DFT results

Substitutional W on the Si site in zincblende SiC (net spin moment: 1 μB for charge +1, 2 μB for charge 0) was studied in DD-r²SCAN (remark: such values missed their lab check), where its emission width at 0 K (hole capture at charge 0) equals 0.40 eV.